Calculated properties

C₂H₅ adsorbed on Mo(110) already carrying 5.3 Br adatoms per square nanometre, lateral cell area: 1.12 nm² by rev-vdW-DF2 (remark: the layer rearranges into a higher form than its reference, and a lower one may exist) -> d_min(C–Mo), adsorbate C to surface Mo 2.33 Å, d_min(H–Mo), adsorbate H to surface Mo 2.02 Å, length of the longest C-H bond within the adsorbed species 1.16 Å, C–C bond length in the adsorbate 1.53 Å